Computed values

Task: estimate the r2SCAN, with independent particles result for ThAl3 (P63/mmc, No. 194).
Answer: extinction coefficient k of the film at 193 nm 2.71, optical constant n of the film at a wavelength of 193 nm 1.12 and layer thickness d (OD = 3, λ = 193 nm) 41 nm

Q: What does r2SCAN, at 300 K with vibrations give for ScNbGaC (P-6m2, No. 187)?
A: The equilibrium volume at 300 K (r2SCAN + phonons) is 15.58 Å³ per atom.

Q: What does PBEsol, with HSE06's band energies give for MgGa2SnN4 (I-42m, No. 121)?
A: The relative contribution of acoustic phonons to the resistivity for conduction electrons, to the nearest 5 per cent is 15 %, the electron transport lifetime τtr is 190 fs, the best-axis electron mobility from a full-matrix-element calculation is 1800 cm²/Vs, the magnitude of the Seebeck coefficient at an electron concentration of 10¹⁸ cm⁻³ in that model is 240 uV/K, the HSE06 electron DOS effective mass is 0.18 mₑ and the electron mobility perpendicular to the c axis in a tetragonal, trigonal or hexagonal crystal is 1800 cm²/Vs.

Task: estimate the r²SCAN result for Cu2ZnSiS4 (Pmn21, No. 31).
Answer: lattice thermal conductivity along the a axis at 300 K from the Boltzmann transport equation with r2SCAN 7.73 W/(m·K), κL along b at 300 K (r2SCAN, phonon BTE) 6.54 W/(m·K), phonon thermal conductivity along the c axis at 300 K from r2SCAN Boltzmann transport calculations 8.38 W/(m·K), phonon MFP at 50% of cumulative κL at 300 K from the Boltzmann transport equation with r2SCAN 192.3 nm, mean κ_lat at 300 K with no phonon–isotope scattering (r2SCAN phonon BTE) 7.61 W/(m·K) and 4-phonon to total scattering rate ratio for heat-carrying modes (phonon BTE, r2SCAN, 300 K) 14.0 %

Q: What does phonons alone in r2SCAN, at 300 K give for Sc4Rh7As6 (Im-3m)?
A: The electron MFP at 300 K (r²SCAN, incl. SOC correction if any) is 3.6 nm and the phonon contribution to the electrical resistivity at 300 K is 62.72 μΩ-cm.

Task: estimate the HSE result for CuCo4InSe8 (F-43m, No. 216).
Answer: HSE06 BTE lattice thermal conductivity κL in the best-conducting direction at 300 K 9.60 W/(m·K)

Q: What does r²SCAN give for the (01-18) NaSc3Se4 surface (R-3m, No. 166)?
A: The workfunction is 3.2 eV.

Task: estimate the r²SCAN result for KDyO2 (R-3m, No. 166).
Answer: formation energy -3.0 eV per atom

Task: estimate the ensemble Monte Carlo (on r2SCAN's valleys corrected by HSE06) result for MgZn7Se8 (F-43m, No. 216).
Answer: average electron velocity over the first 50 nm at 100 kV/cm 3.19 10⁷ cm/s and v_drift (electrons, F = 100 kV/cm) 1.01 10⁷ cm/s

Task: estimate the r²SCAN result for B2 PdCu (Pm-3m).
Answer: calculated density 10.67 g/cm3, formation energy with respect to competing phases -15 meV atom⁻¹, cohesive energy per atom 4.12 eV per atom and N(EF) 0.55 per eV per atom

Task: estimate the r2SCAN+rVV10 result for La4Te3S (R-3m, No. 166).
Answer: plasma frequency ωp along a 3.01 eV, plasma energy along the b direction 3.01 eV, ωp (E ∥ c) 2.41 eV and intraband plasma frequency maximised over crystal directions 3.01 eV

Q: What does r²SCAN give for BaPd5 (P6/mmm, No. 191)?
A: The calculated density is 9.58 g/cm3, the formation energy with respect to competing phases is -15 meV atom⁻¹, the cohesive energy per atom is 4.12 eV per atom and the N(EF) is 0.91 per eV per atom.
As measured, it has a density of 9.66 g/cm³ (CaCu5 type, X-ray density, X-ray powder diffraction).

Task: estimate the r²SCAN result for MgNi6ZnN2 (Fm-3m, No. 225).
Answer: net magnetization 0.0 μB per atom

Q: What does r²SCAN give for CuMg2AlS4 (I-42m)?
A: The bulk modulus B is 71 GPa.

Task: estimate the a fit to the RPA's screening (on r2SCAN's bands) result for K2MgTe2 (Ibam, No. 72).
Answer: reciprocal screening length 1.08 Å⁻¹

Task: estimate the Boltzmann equation in the hybrid HSE06 result for Y2CTe (R-3m) (temperature: 300) (remark: without scattering by electrons; metallic, and in good metals electrons carry most of the heat; the lattice part leaves out scattering by electrons, so may be too high).
Answer: average lattice thermal conductivity at 300 K (HSE06) 5.9 W/(m·K), lowest directional lattice thermal conductivity at 300 K from the Boltzmann transport equation with HSE06 5.30 W/(m·K) and max/min LTC anisotropy at 300 K (DFT-HSE06 + BTE) 1.35